| Crystal | Symmetry | Case | Functional | Remark | min. optical phonon freq. at Γ (imag. as negative) [1/cm] |
|---|---|---|---|---|---|
| Ge₅S₂Se₃ | Immm, No. 71 | - | MACE-MPA-0 (machine-learned potential) | - | -99.01 |
| barium titanium oxide (BaTiO₃) | Pm3̄m, No. 221 | lattice parameters set to SrTiO₃ values | GGA-PBE | - | -73.75 |
| Ba₄CaO₅ | I4/mmm, No. 139 | - | rigid-ion Morse (force field) | - | -103.6 |
| ScBN2 | P-6m2 | - | rev-vdW-DF2 | - | -449.3 |
| InGaAs₂ | P3m1, No. 156 | (0001)-plane biaxial strain: -1% | GGA-PBEsol | - | 43.03 |
| dicalcium nitride hydride (Ca₂NH) | P3̄m1, No. 164 | +4.5% shear deformation between [112̄0] and [11̄00] | GGA-PBE | doubtful | 121.1 |
| aluminium sulphide (Al₂S₃) | R3̄c, No. 167 | - | PET-MAD-S 1.6 (machine-learned potential) | - | 170.6 |
| Ge₄SeS₃ | Pm3̄m, No. 221 | - | PET-OMat-S (machine-learned potential) | - | -134.9 |